Computed values

With r2SCAN, we obtain for Rb<sub>5</sub>SiO<sub>4</sub>(OH) in C2/m an average phonon frequency of the Rb atoms of 88 cm-1, an average phonon frequency of the H atoms of 1518 cm-1, an average phonon frequency of the Si atoms of 560 cm-1 and an average phonon frequency of the O atoms of 367 cm-1.
Calculations on patronite VS4 in C2/c with r2SCAN+rVV10 yield an average phonon frequency of the V atoms of 286 cm-1 and an average phonon frequency of the S atoms of 266 cm-1.
With r2SCAN, we obtain for BiIrO4 in C2/c an average phonon frequency of the Bi atoms of 103 cm-1, an average phonon frequency of the Ir atoms of 198 cm-1 and an average phonon frequency of the O atoms of 432 cm-1.
Calculations on BaGa2O4 in P63 with r2SCAN yield an average phonon frequency of the Ba atoms of 95 cm-1, an average phonon frequency of the Ga atoms of 255 cm-1 and an average phonon frequency of the O atoms of 430 cm-1.
With r2SCAN+rVV10, we obtain for ordered AgIn<sub>0.5</sub>Ga<sub>0.5</sub>Te<sub>2</sub> in I-4 an average phonon frequency of the Ag atoms of 79 cm-1, an average phonon frequency of the In atoms of 115 cm-1, an average phonon frequency of the Ga atoms of 160 cm-1 and an average phonon frequency of the Te atoms of 111 cm-1.
With r2SCAN, we obtain for Cu<sub>3</sub>VTe<sub>2</sub>Se<sub>2</sub> in Cmm2 an average phonon frequency of the Cu atoms of 143 cm-1, an average phonon frequency of the V atoms of 278 cm-1, an average phonon frequency of the Te atoms of 122 cm-1 and an average phonon frequency of the Se atoms of 163 cm-1.
Calculations on chalcopyrite CuBSe<sub>2</sub> in I-42d with r2SCAN yield an average phonon frequency of the Cu atoms of 136 cm-1, an average phonon frequency of the B atoms of 523 cm-1 and an average phonon frequency of the Se atoms of 189 cm-1.
Calculations on Bi<sub>2</sub>O<sub>2</sub>(C<sub>4</sub>O<sub>4</sub>) in C2/m with r2SCAN+rVV10 yield an average phonon frequency of the Bi atoms of 108 cm-1, an average phonon frequency of the C atoms of 904 cm-1 and an average phonon frequency of the O atoms of 440 cm-1.
With r2SCAN, we obtain for BaBOF<sub>3</sub> in P2<sub>1</sub>/c an average phonon frequency of the Ba atoms of 100 cm-1, an average phonon frequency of the B atoms of 870 cm-1, an average phonon frequency of the O atoms of 592 cm-1 and an average phonon frequency of the F atoms of 305 cm-1.
With r2SCAN, we obtain for potassium plumbate (K<sub>2</sub>PbO<sub>3</sub>) in Cmc2<sub>1</sub> an average phonon frequency of the K atoms of 130 cm-1, an average phonon frequency of the Pb atoms of 125 cm-1 and an average phonon frequency of the O atoms of 337 cm-1.
Calculations on wurtzite cadmium telluride with r2SCAN+rVV10 yield an average phonon frequency of the Cd atoms of 95 cm-1 and an average phonon frequency of the Te atoms of 107 cm-1.
Calculations on Ga<sub>3</sub>PSe<sub>3</sub> in Pmn2<sub>1</sub> with r2SCAN yield an average phonon frequency of the Ga atoms of 176 cm-1, an average phonon frequency of the P atoms of 319 cm-1 and an average phonon frequency of the Se atoms of 149 cm-1.
Calculations on lithium beryllium silicate (Li<sub>2</sub>BeSiO<sub>4</sub>) in C222<sub>1</sub> with r2SCAN yield an average phonon frequency of the Li atoms of 426 cm-1, an average phonon frequency of the Be atoms of 661 cm-1, an average phonon frequency of the Si atoms of 599 cm-1 and an average phonon frequency of the O atoms of 519 cm-1.
Calculations on magnesium titanium phosphate (MgTi<sub>4</sub>(PO<sub>4</sub>)<sub>6</sub>) in R-3 with r2SCAN yield an average phonon frequency of the Mg atoms of 254 cm-1, an average phonon frequency of the Ti atoms of 336 cm-1, an average phonon frequency of the P atoms of 644 cm-1 and an average phonon frequency of the O atoms of 512 cm-1.
With r2SCAN, we obtain for BaCu(PO4)F in P212121 an average phonon frequency of the Ba atoms of 96 cm-1, an average phonon frequency of the Cu atoms of 206 cm-1, an average phonon frequency of the P atoms of 632 cm-1, an average phonon frequency of the O atoms of 494 cm-1 and an average phonon frequency of the F atoms of 262 cm-1.
Calculations on TbCu(SO4)(OH)3 in Pnma with r2SCAN yield an average phonon frequency of the Tb atoms of 136 cm-1, an average phonon frequency of the Cu atoms of 203 cm-1, an average phonon frequency of the H atoms of 1687 cm-1, an average phonon frequency of the S atoms of 687 cm-1 and an average phonon frequency of the O atoms of 474 cm-1.
With r2SCAN, we obtain for Ag<sub>4</sub>TeO<sub>5</sub> in I4/m an average phonon frequency of the Ag atoms of 91 cm-1, an average phonon frequency of the Te atoms of 237 cm-1 and an average phonon frequency of the O atoms of 390 cm-1.
Calculations on SrPdAsO<sub>6</sub> in P312 with r2SCAN yield an arithmetic mean of the phonon frequencies of 371 cm-1, a Θ<sub>D</sub> from the first moment of the phonon DOS of 712 K, a widest gap in the phonon density of states of 92 cm-1, a zero-point vibrational energy of 69.0 meV/atom and a specific isochoric heat capacity c<sub>v</sub> at T = 298 K of 0.460 kJ/(kg K).
Calculations on Ti<sub>2</sub>FePdSb<sub>2</sub> in I-42d with r2SCAN yield an average phonon frequency of the Ti atoms of 218 cm-1, an average phonon frequency of the Fe atoms of 230 cm-1, an average phonon frequency of the Pd atoms of 159 cm-1 and an average phonon frequency of the Sb atoms of 152 cm-1.
With r2SCAN+U, we obtain for Hf2MoO6 in P-1 an average phonon frequency of the Hf atoms of 165 cm-1, an average phonon frequency of the Mo atoms of 242 cm-1 and an average phonon frequency of the O atoms of 467 cm-1.
With r2SCAN, we obtain for LiAsF6·H2O in Imma an average phonon frequency of the Li atoms of 321 cm-1, an average phonon frequency of the H atoms of 1700 cm-1, an average phonon frequency of the As atoms of 352 cm-1, an average phonon frequency of the O atoms of 383 cm-1 and an average phonon frequency of the F atoms of 351 cm-1.
With r2SCAN, we obtain for cesium uranate (Cs<sub>2</sub>UO<sub>4</sub>) in I4/mmm an average phonon frequency of the Cs atoms of 71 cm-1, an average phonon frequency of the U atoms of 161 cm-1 and an average phonon frequency of the O atoms of 333 cm-1.
With r2SCAN+rVV10, we obtain for CrW<sub>3</sub>S<sub>8</sub> in P-6m2 an average phonon frequency of the Cr atoms of 268 cm-1, an average phonon frequency of the W atoms of 177 cm-1 and an average phonon frequency of the S atoms of 324 cm-1.
With r2SCAN+rVV10, we obtain for ordered CuIn<sub>0.5</sub>Ga<sub>0.5</sub>Te<sub>2</sub> in I-42m an average phonon frequency of the Cu atoms of 127 cm-1, an average phonon frequency of the In atoms of 116 cm-1, an average phonon frequency of the Ga atoms of 160 cm-1 and an average phonon frequency of the Te atoms of 118 cm-1.
With r2SCAN, we obtain for LaBiO<sub>2</sub>Se in P2<sub>1</sub>/m an average phonon frequency of the La atoms of 133 cm-1, an average phonon frequency of the Bi atoms of 95 cm-1, an average phonon frequency of the O atoms of 356 cm-1 and an average phonon frequency of the Se atoms of 108 cm-1.
With r2SCAN, we obtain for TiW<sub>3</sub> in Fm-3m an average phonon frequency of the Ti atoms of 269 cm-1 and an average phonon frequency of the W atoms of 149 cm-1.
Calculations on BeGeAsP in Cc with r2SCAN yield an average phonon frequency of the Be atoms of 499 cm-1, an average phonon frequency of the Ge atoms of 202 cm-1, an average phonon frequency of the As atoms of 187 cm-1 and an average phonon frequency of the P atoms of 313 cm-1.
With r2SCAN+rVV10, we obtain for Na<sub>3</sub>Ca<sub>3</sub>AlSb<sub>4</sub> in P6<sub>3</sub>mc an average phonon frequency of the Na atoms of 145 cm-1, an average phonon frequency of the Ca atoms of 144 cm-1, an average phonon frequency of the Al atoms of 269 cm-1 and an average phonon frequency of the Sb atoms of 98 cm-1.
Calculations on AgMgZnF<sub>6</sub> in C2/c with r2SCAN yield an average phonon frequency of the Ag atoms of 145 cm-1, an average phonon frequency of the Mg atoms of 344 cm-1, an average phonon frequency of the Zn atoms of 189 cm-1 and an average phonon frequency of the F atoms of 285 cm-1.
With r2SCAN+rVV10, we obtain for Hg2CdTe2Se in Cmc21 an arithmetic mean of the phonon frequencies of 95 cm-1, a Θ<sub>D</sub> from the first moment of the phonon DOS of 183 K, a widest gap in the phonon density of states of 9 cm-1, a zero-point vibrational energy of 17.7 meV/atom and a specific isochoric heat capacity c<sub>v</sub> at T = 298 K of 0.172 kJ/(kg K).
Calculations on double perovskite Ba2ScNbO6 in Fm-3m with r2SCAN yield an average phonon frequency of the Ba atoms of 105 cm-1, an average phonon frequency of the Sc atoms of 280 cm-1, an average phonon frequency of the Nb atoms of 252 cm-1 and an average phonon frequency of the O atoms of 376 cm-1.
With r2SCAN+rVV10, we obtain for BaAg<sub>2</sub>GeSe<sub>3</sub>S in P1 an average phonon frequency of the Ag atoms of 72 cm-1, an average phonon frequency of the Ba atoms of 80 cm-1, an average phonon frequency of the Ge atoms of 205 cm-1, an average phonon frequency of the Se atoms of 139 cm-1 and an average phonon frequency of the S atoms of 226 cm-1.